Li₁₀Ba₅Ge₄SiO₂₀ (I4̄) / DFT (r2SCAN) / magnetic moment per atom: 0.00 μB/atom
NaB₅C (P4mm) / hybrid DFT (HSE06) / theoretical E_gap: 1.92 eV
Cr5B4 (P42/mmc), (001) surface / DFT (r2SCAN) / surface energy: 2.55 J m-2
Li₅V₄O₁₂F (P2₁/c) / r2SCAN+rVV10 / D_calc: 3.31 g/cm³ / energy relative to competing phases: 50 meV atom⁻¹ / E_coh: 5.43 eV/atom
FeGaO₃ (gallium ferrite) (C2/m), (100) face, slab: large / the study of adsorption in HSE06+D4 (starting from r2SCAN's structures) / HSE06-D4 adsorption energy of NH₃: -0.83 eV
sodium mercury cadmium sulfide Na₂Hg₂CdS₄ (Pbcn) / the study of doping limits (r2SCAN+rVV10, against HSE06's band edges) / p-type doping limit above the VBM: 0.57 eV / EC − EF at the n-type doping limit: 0.87 eV / lower of the n-type and p-type doping limits: 0.57 eV
gallium hafnium selenide GaHfSe₃ (P6₃/mmc) / r2SCAN+rVV10 / formation energy from the elements: -1.20 eV/atom
ReSb₅O₁₂(SO₄)₄ (R3) / r2SCAN+rVV10 / magnetic moment per atom: 0.00 μB/atom
lanthanum iridium oxide La₃IrO₆ (P2₁/c) / hybrid DFT (HSE06) / formation energy from the elements: -2.73 eV/atom
Cu₃TaTe₄ (copper tantalum telluride) (P4̄3m) / r2SCAN+rVV10 / G: 25 GPa / Young's modulus (Y): 61 GPa
TiTaMo4 (P4/mmm) / revTPSS / magnetic moment per atom: 0.00 μB/atom
Fe₂Co₃Ga intermetallic (P3̄m1) / DFT (r2SCAN) / D_calc: 8.68 g/cm³ / energy relative to competing phases: -5 meV atom⁻¹ / E_coh: 4.64 eV/atom / D(EF): 0.19 per eV per atom
Ni5Ga2N (Cmmm) / DFT (r2SCAN) / formation energy from the elements: -0.18 eV/atom
cesium gallium aluminum selenide Cs₂GaAlSe₄ (C2/c), (001) face / DFT (r2SCAN) / surface energy: 0.19 J m-2
CsZr₁₄Ga₄Si₈Bi₂(001) surface (Immm) / DFT (r2SCAN) / WF: 1.85 eV
RbOs(PO₄)₂ (C2/m) / hybrid DFT (HSE06) / theoretical Eg^dir: 2.46 eV